Computed values

Compound  Symmetry  Functional  Energy of the cheapest swap of two unlike atoms [eV]
Nb2Co3Ga  P63/mmc  DFT-r2SCAN  0.33
Sb8Te9  No. 166  DFT-r2SCAN  0.42